crystal, space group, case, theory, remark, result
RuTi, "Pm-3m, cubic", "vacancy-mediated migration of Sn, substitutional on the Ru site, paired with V_Ru", r2SCAN, not checked against measurements; a structure wasn't relaxed in its final electronic state, solute–vacancy binding energy (positive = attractive) 0.17 eV
amorphous In-Zn-O with In:Zn = 1:3, -, "O atom (bonded to 2 In and 2 Zn; to 2 In and 1 Zn without the defect; 3.65 Å from the defect) at interstitial H (charge +1; as a hydroxyl; nearest metals Zn at 2.3 Å, Zn at 2.5 Å, In at 2.8 Å, In at 2.8 Å and In at 3.0 Å)", r2SCAN, "not checked against measurements; a learned potential made the glass; includes a lasting rearrangement of the glass; without the cell's charged background, about 0.2 eV higher per unit of positive charge; with the core hole its sign may differ", "initial-state ΔBE(O 1s) vs. the O mean in the defect-free film -0.47 eV; initial-state contribution to the O 1s binding energy shift, referenced to the same atom with no defect present 0.19 eV"
twofold-coordinated N with a dangling bond (bonded to two Si) near Si3N4/GaN interfaces on polar GaN faces, -, 2.5 Å from the N-face GaN (000-1) interface (interface 2) into the amorphous Si3N4, HISS, one site in one model; the same calculation in HSE06 missed its lab check, thermodynamic charge-state transition energy (+1/0) from the valence band top of GaN 2.23 eV; thermodynamic charge-state transition energy (0/-1) from the valence band top of GaN 2.35 eV
third intermediate in the aqueous cleavage of the Si-O bond of Si(OSiH3)(OH)F-OSiH3 (a cluster model of SiO2) by water (helped by H3PO4), -, "3 further explicit waters, etchant at 1 mol/L, associative path; at this point: adduct", ωB97M-V/SMD//B3LYP-D4, -, Wiberg bond index (WBI) for the Si-O bond to the departing group 0.34
clean C54-TiSi2(001) slab, -, "surface Si atom (bonded to Si and 4 Ti, and to Zr of the adsorbate; level with the adsorbate-free surface's top heavy atom; one of 2 alike) beside reacted ZrCp(NMe2)3 (split into C9H17N2Zr (on Si and Ti) and C2H6N (on Ti)), adsorbed at a surface density of 0.64 × 10¹⁴ per cm²", r2SCAN ΔSCF on r2SCAN+rVV10 geometries, "its lab check passed, but had no case like this; the thin slab distorts; the surface is metastable, as it has a lower form; other products may be lower", "Si 2p3/2 core-level binding energy (CLBE, Fermi-level reference, aligned to one measured peak) 98.98 eV; Si 2p3/2 binding energy shift relative to the substrate peak 0.01 eV; initial-state contribution to the substrate-referenced silicon 2p3/2 binding-energy shift 0.12 eV; final-state component of the Si 2p3/2 CLS (referenced to the substrate line) -0.11 eV"
Si2H6* + F* → SiH3SiH2* + HF* on Si-terminated tetragonal WSi2(112) at a precoverage of 14.5 F/nm², -, A = 1.24 nm², harmonic transition-state theory on r2SCAN+rVV10//rev-vdW-DF2, "the same calculation in rev-vdW-DF2 missed its lab check on clean surfaces' barriers; the surface itself rearranges; the layer rearranges into a lower form than its reference; the layer has a lower arrangement that the search missed; the layer rearranges into a higher form than its reference, and a lower one may exist; may include a further rebuilding of the surface", log10 of the forward reaction rate per site in s⁻¹ at unit coverages and 200 °C -13.8; log10 of the forward reaction rate per site in s⁻¹ at unit coverages and 300 °C -9.4; log10 of the forward reaction rate per site in s⁻¹ at unit coverages and 400 °C -6.3
"Au(111) slab, initially bare, with Cl surface coverage of 20.6 atoms per square nanometre", -, "removal of one surface atom as AuCl3(g), cell area 0.87 nm²", RPBE//r2SCAN+rVV10, "not checked against measurements; a lower structure may exist; a rebuilt layer, which a real surface needn't reach; an upper bound", "E_removal (easiest site found, any ligands from the surface) -0.95 eV"
4H-SiC, P63mc, "C on Si's site next to O on C's site, 4H polytype, charge +1, Cs symmetry, local vibrational mode: the 2nd highest of 3, mostly of atoms other than the defect's C and O, in a phonon gap", HSE06 at r2SCAN's lattice, "its lab check passed, but had no case like this", harmonic wavenumber 711 1/cm